At the transition-state theory on ωB97M-V//PBE0-D3(BJ) level, the gas-phase reaction GaMe2(iPr) → GaHMe2 + propene (remark: not checked against measurements) shows a log10 of the high-pressure rate constant in s⁻¹ (300 °C) of -1.0 and a log10 of the high-pressure rate constant in s⁻¹ (400 °C) of 1.1. According to transition-state theory on CCSD(T)//PBE0-D3(BJ), the gas-phase reaction TaF4(NMe2) → TaHF4 + MeN=CH2 (remark: not checked against measurements; the saddle lies below the separated products) has a log10 of the high-pressure rate constant in s⁻¹ (400 °C) of -1.4. According to transition-state theory on ωB97M-V//PBE0-D3(BJ), the gas-phase reaction GaH2(SiH3) → GaH + SiH4 (remark: not checked against measurements) has a log10 of the high-pressure rate constant in s⁻¹ (300 °C) of -1.5 and a log10 of the high-pressure rate constant in s⁻¹ (400 °C) of 0.6.